Simulation summary

Mo2Co [I4/mcm]; SCAN; density of states within about 0.2 eV of the Fermi level 0.947 states/eV per atom